First-principles data

* Cu3O4Sn (space group Pc): DFT (LDA) magnetic moment per atom 0.08 Bohr magnetons per atom
* Cs2CuNiCl6 (space group P-3m1), on the lattice of Rb2CuNiCl6: DFT (LDA) magnetic moment per atom 0.10 Bohr magnetons per atom
* CeFe2In3 (space group P6/mmm): DFT (LDA) (remark: doubtful) magnetic moment per atom 0.00 Bohr magnetons per atom
* Cd3MnTe4 (space group R3m), ferromagnetic (10-10) sheets with alternating magnetization: DFT (LDA) magnetic moment per atom 0.00 Bohr magnetons per atom